DFT results

| Compound | Case | Method | Si-Cl distance at the transition state (a bond that the reaction forms) [Å] | Si-H distance at the transition state (a bond that the reaction forms) [Å] | Cl-H distance at the transition state (a bond that the reaction breaks) [Å] | Si-Si distance at the transition state (a bond that the reaction breaks) [Å] |
|---|---|---|---|---|---|---|
| Si(110) surface with each topmost Si atom bonded to one H atom | etch step (*Si)(*SiH)SiCl2 + HCl(g) → (*SiH)SiCl3 + *SiH (HCl breaking the Si-Si back bond; once the site has reacted with 1 HCl), lateral cell size: 1.25 nm² | r2SCAN+rVV10 | 3.23 | 2.50 | 1.33 | 4.26 |